Task: estimate the r2SCAN result for Ca2PtRhO6 (P21/c).
Answer: computed band gap 0.00 eV

Task: estimate the HSE06 result for lead sulfite (#62).
Answer: computed band gap 4.97 eV